PBE0-D3(BJ) predicts that the gas-phase reaction GaH2(OtBu) → GaH + tBuOH (remark: not checked against measurements) has a one-step enthalpic barrier at 298 K of 219.7 kJ/mol and an entropy change from reactants to transition state at 298 K and 1 bar, one step of 11 J/(mol K).

r2SCAN gives an O atom (bonded to 4 Zn; to 3 Zn without the defect; 3.64 Å from the defect) at an O vacancy (charge 0; the missing O was bonded to 4 Zn; nearest metals Zn at 1.4 Å, Zn at 1.9 Å, Zn at 1.9 Å, Ga at 3.3 Å and Zn at 3.5 Å) in amorphous Ga-Zn mixed oxide with a molar Ga-to-Zn ratio of 1:5 (remark: not checked against measurements; a learned potential made the glass; with the core hole its sign may differ) an initial-state O 1s core-level binding energy shift relative to the O average in the defect-free film of -0.71 eV and an initial-state O 1s core-level shift (CLS) from the same atom's binding energy in the pristine structure of 0.01 eV.

r2SCAN gives a substitutional Cd atom (CdSi) in diamond cubic Si (global-minimum configuration found for each charge state) (remark: the spin is unsure) a (+/0) CTL above the VBM of 0.05 eV, a rate of change with pressure of E$_T$ − E$_V$ for the (+1/0) level of -4 meV/GPa and a pressure coefficient of the energy separation from the (+1/0) level up to the CBM of -13 meV/GPa.

ωB97M-V//ωB97X-D3(BJ) gives the gas-phase dissociation Hf(CF3)(OMe)3⁻ → Hf(CF3)(OMe)2⁻ + OCH3 (remark: not checked against measurements; the ion is at best metastable; a dipole-bound anion wouldn't show in this basis) a ΔE of dissociation at 0 K of 4.64 eV.